Compound  Symmetry  Case  Functional  Remark  Work function [eV]
Au2In  -  (101) film, around 9 angstroms thick, outermost indium swapped out for bismuth  GGA-PBEsol  -  4.00
Co4Pt5Zn  P4/mmm  (110) face, 7.6 Å thick film  r2SCAN+rVV10  -  5.10
In3Sb2  P-3m1  (10-10) face, 4.2 Å thick film  LDA  -  4.38
Ca2ZnGa6  C2/m  (110) face, 15.1 Å thick film  HISS  -  3.32
VCo2Si3  R3m  (11-20) face, 7.5 Å thick film  r²SCAN  -  4.74
Y8FeGa2  C2/m  (110) face, 9.5 Å thick film  MS0  -  3.10
Ta2CN  Cmc2_1  (110) face, 12.4 Å thick film  HSE  -  2.86
HfFe4Ge6  I-42m  (001) surface, 8.6 Å film  OFR2  -  4.96
PdAuIn2  P-3m1  (10-10) face, 7.3 Å thick film  r2SCAN+SOC  -  3.95
Au2Ag7Ga2  C2/m  (110) surface, 13.9 Å film  GGA-PBEsol  -  4.44
VSn2  P6_422  (11-20) face, 11.3 Å thick film  r²SCAN  doubtful  4.06
Sc2Cu2Sn  P4/mbm  (101) face, 9.3 Å thick film  HSE12s  -  3.41
Ca4La2As3O2  I4/mmm  (101) surface, 13.3 Å film  LDA  -  2.30
NbW  -  (111) film, around 7 angstroms thick, outermost niobium swapped out for vanadium  r2SCAN+SOC  doubtful  4.03
W6Mo  Fmmm  (100) face, 7.9 Å thick film  mBEEF  -  4.31
Ta3CSe3  -  neutral selenium antisite on the carbon site in a sheet, 28-atom supercell  r2SCAN+D3(BJ)  -  5.01